DFT results

At the DFT (r2SCAN) level, Mo2AlSi (Cmcm) shows a ΔH_f of -0.15 eV/atom.